Computed values

Task: estimate the HSE06+SOC result for a Si/Ge0.125Si0.875 heterostructure, (001) orientation, at the in-plane lattice constant of Si.
Answer: CBO (Ge0.125Si0.875 − Si) 0.0322 eV, VBO (Si − Ge0.125Si0.875) -0.132 eV, theoretical band gap Eg of Si 1.12 eV and theoretical band gap Eg of Ge0.125Si0.875 1.02 eV

Task: estimate the a dielectric-dependent hybrid+SOC result for a NaNb0.75Ta0.25O3/SrTiO3 heterostructure, (001) orientation, at the in-plane lattice constant of NaNb0.75Ta0.25O3 (remark: this method failed a lab check: barrier for electrons).
Answer: CBO (SrTiO3 − NaNb0.75Ta0.25O3) 0.289 eV

Task: estimate the HSE06+SOC result for In0.25Ga0.75As0.75P0.25/In0.0625Al0.4375Ga0.5As on GaAs(001).
Answer: CBO (In0.0625Al0.4375Ga0.5As − In0.25Ga0.75As0.75P0.25) 0.427 eV, VBO (In0.25Ga0.75As0.75P0.25 − In0.0625Al0.4375Ga0.5As) 0.192 eV, theoretical band gap Eg of In0.25Ga0.75As0.75P0.25 1.23 eV and theoretical band gap Eg of In0.0625Al0.4375Ga0.5As 1.85 eV

Q: What does HSE06+SOC give for a Ga0.875Al0.125Sb/In0.75Al0.25As0.9375Sb0.0625 heterostructure, (110) orientation, at the in-plane lattice constant of GaSb?
A: The CBO (In0.75Al0.25As0.9375Sb0.0625 − Ga0.875Al0.125Sb) is -0.782 eV, the VBO (Ga0.875Al0.125Sb − In0.75Al0.25As0.9375Sb0.0625) is 0.574 eV, the theoretical band gap Eg of Ga0.875Al0.125Sb is 0.714 eV and the theoretical band gap Eg of In0.75Al0.25As0.9375Sb0.0625 is 0.506 eV.

Q: What does HSE06+SOC give for an In0.25Al0.6875Ga0.0625As/Ga0.5In0.5As heterostructure, (001) orientation, at the in-plane lattice constant of InP?
A: The CBO (Ga0.5In0.5As − In0.25Al0.6875Ga0.0625As) is -0.749 eV, the VBO (In0.25Al0.6875Ga0.0625As − Ga0.5In0.5As) is -0.299 eV, the theoretical band gap Eg of In0.25Al0.6875Ga0.0625As is 1.70 eV and the theoretical band gap Eg of Ga0.5In0.5As is 0.652 eV.

Task: estimate the HSE06+SOC result for a Sn0.0625Si0.9375/Ge0.4375Si0.5625 heterostructure, (001) orientation, at the in-plane lattice constant of Si0.75Ge0.25.
Answer: CBO (Ge0.4375Si0.5625 − Sn0.0625Si0.9375) 0.171 eV, VBO (Sn0.0625Si0.9375 − Ge0.4375Si0.5625) -0.203 eV, theoretical band gap Eg of Sn0.0625Si0.9375 0.967 eV and theoretical band gap Eg of Ge0.4375Si0.5625 0.936 eV

Task: estimate the HSE06+SOC result for AlAs0.8125Sb0.1875/Al0.9375Ga0.0625P on GaAs(001).
Answer: CBO (Al0.9375Ga0.0625P − AlAs0.8125Sb0.1875) -0.385 eV, VBO (AlAs0.8125Sb0.1875 − Al0.9375Ga0.0625P) 0.720 eV, theoretical band gap Eg of AlAs0.8125Sb0.1875 1.54 eV and theoretical band gap Eg of Al0.9375Ga0.0625P 1.87 eV

Q: What does HSE06+SOC give for an AlSb0.4375As0.5625/AlSb heterostructure, (001) orientation, at the in-plane lattice constant of In0.875Ga0.125As?
A: The CBO (AlSb − AlSb0.4375As0.5625) is 0.297 eV, the VBO (AlSb0.4375As0.5625 − AlSb) is -0.331 eV, the theoretical band gap Eg of AlSb0.4375As0.5625 is 1.37 eV and the theoretical band gap Eg of AlSb is 1.33 eV.